Computed values

monoclinic ZrO2 (space group P21/c), Se on O's site, charge +3, spin 1/2, on the O site with 3 Zr at a mean 2.09 Å, about C1 symmetry | HSE06 hybrid DFT (remark: this charge is never the stable one) | net spin on all the O atoms 0.46 electrons | net spin on all the Se atoms 0.48 electrons | net spin on all the Zr atoms 0.06 electrons